Simulation summary

Calculations on the etch step *Rh + *Cl → RhCl(g) (the Rh is an adatom, and takes Cl from the terrace) on Rh(111) bearing 1.0 terrace Cl per nm² (0.99 nm^2 surface supercell) with r2SCAN+rVV10 (remark: its electronic state is in doubt; r2SCAN+rVV10's magnetism here may be an artefact) yield a Rh-Cl separation at the saddle point (bond formed in the reaction) of 2.77 Å, a Rh-Cl distance at the transition state, a bond that the reaction breaks, shorter of two of 2.62 Å, a Rh-Cl distance at the transition state, a bond that the reaction breaks, longer of two of 3.40 Å and a lower bound on the imaginary frequency of the transition state of 82 cm⁻¹.